LaMgPt (P-62m) was studied in r2SCAN, where its net magnetic moment μ equals 0.00 μB per atom.
SrMgSn (Pnma) was studied in r2SCAN+rVV10, where its E_form equals -0.69 eV/atom.
NaHfF₅ (C2/c) was studied in r2SCAN, where its mass per unit volume equals 4.30 g cm⁻³, its energy relative to competing phases equals 79 meV/atom and its cohesive energy equals 5.43 eV/atom.
ScAgHg₂ (Fm-3m) was studied in PBEsol, where its mass per unit volume equals 11.95 g cm⁻³ and its density of states at the Fermi energy equals 0.46 per eV per atom.
Within r2SCAN+rVV10, Hg₂AlSBr₂ (C2/m) is found to have a net magnetic moment μ of 0.00 μB per atom.
Within rev-vdW-DF2, L-antimony(III) oxyfluoride is found to have a net magnetic moment μ of 0.00 μB per atom.
Within r2SCAN, SrSc2O4 (Pnma) is found to have a highest hole effective mass in any crystal direction of 3.32 m_0, an energy separation between the highest and second-highest valence bands at the VBM k-point of 0.03 eV, a minimum interband spacing to the next-higher band over near-edge electron states of 0.25 eV, a minimum splitting between the top two valence bands near the VBM of 0.00 eV, an energy of the lowest opposite-spin conduction state above the conduction band minimum of 0.00 eV and a depth of the highest opposite-spin valence state below the valence band maximum of 0.00 eV.
Within r2SCAN, Li₂CaTiO₄ (I-42m) is found to have a theoretical smallest direct band-gap energy E_g,dir of 4.98 eV.
Within r2SCAN, LiTaN₂ (R-3m) is found to have a theoretical bandgap of 1.50 eV.
rubidium germanium chloride (RbGeCl₃) (R3c) was studied in r2SCAN+rVV10, where its static dielectric constant ε_0 equals 8.9.
scandium oxyiodide (ScOI) (C2/m) was studied in r2SCAN, of the electrons alone, where its birefringence equals 0.244 and its refr. index equals 2.166.
LiBi2 (P4/mmm) (temperature: 300) was studied in PET-OMAD, anharmonic (SCPH), static frequency at 300 K (on a structure that the potential relaxed and DFT didn't), where its lowest static optical phonon frequency at Γ (SCPH, ML potential, 300 K) equals 14 cm^-1.
Within r2SCAN, sodium hydrogen cyanamide (NaCN₂H) (Pbcm) is found to have an E_form of -0.35 eV/atom.
Within r2SCAN, cesium thorate (Cs₂ThO₃) (C2/m) (temperature: 300) is found to have a four-phonon contribution to the total scattering rate of heat-carrying phonons at 300 K (BTE, r2SCAN) of 15 % and a MFP below which phonons contribute 50% of κ_lat at 300 K (r²SCAN, BTE) of 2.7 nm.
Hg₂SCN (C2/m) was studied in optB88-vdW, where its V/N equals 23.0 A^3/atom.
Within r2SCAN+rVV10, RbGaTe₂ (I4/mcm) is found to have a mass per unit volume of 5.08 g cm⁻³, an energy relative to competing phases of -72 meV/atom and a cohesive energy of 3.06 eV/atom.